First-principles data

compound, space group, method, theoretical bandgap [eV]
orthorhombic NiTiF8, "Imm2, #44", hybrid DFT (HSE06), 3.38
monoclinic Y3AuO6, "C2/m, #12", hybrid DFT (HSE06), 3.45
rhombohedral Ag31Au(SO4)8Te8, "R3, #146", HSEsol, 1.62
triclinic LiLa4Au2As8, "P1, #1", DFT (r2SCAN), 0.00
triclinic TlIn2Ga2O6(AsO4), "P-1, #2", hybrid DFT (HSE06), 2.86
triclinic Mg2S2Cl3, "P-1, #2", hybrid DFT (HSE06), 3.21
TeSO6, C2/m, r2SCAN+D4, 1.43
hexagonal Be2TiN2, "P6_3/mmc, #194", r2SCANh, 1.31